Simulation summary

Task: estimate the derived from r2SCAN and from diffusion Monte Carlo on cohesion (with LDA's fixed nodes) result for Mg2Si5N8 (space group Cc).
Answer: volumetric cohesive energy E<sub>coh</sub>/V calculated with diffusion QMC 0.501 eV/Å³